non-crystalline InGaZnO4, O atom (bonded to 2 In, 1 Ga and 1 Zn; 2.91 Å from the defect) at an O vacancy (charge 0; the missing O was bonded to 3 In; nearest metals In at 1.7 Å, In at 1.8 Å, In at 2.1 Å, Zn at 3.1 Å and In at 3.2 Å); r2SCAN meta-GGA (remark: such values missed their lab check; a learned potential made the glass); ¹⁷O quadrupole coupling constant (C_Q) 1.95 MHz; EFG tensor asymmetry 0.72